Calculated properties

formula & case & method & remark & site-projected s spin magnetisation (PAW sphere) [electrons] & spin-up minus spin-down p occupancy of the atom's PAW sphere [electrons] & local d spin magnetization in the PAW sphere [electrons] \\
\hline
amorphous InGaZnO4 (cooled at 3 K/ps) & In atom (neighbours O at 2.07, 2.10, 2.14, 2.19 and 2.27 Å; nearest metal Zn at 3.02 Å; 4.21 Å from the defect) at an O vacancy (charge +1; the missing O was bonded to 1 In, 1 Ga and 1 Zn; nearest metals In at 1.8 Å, Ga at 2.2 Å, Zn at 2.2 Å, Zn at 2.8 Å and Ga at 3.0 Å) & LAK on r²SCAN geometries & a learned potential made the glass; it may ionize in a larger cell; this form is never the stable one in HSE06 & 0.004 & 0.001 & 0.000 \\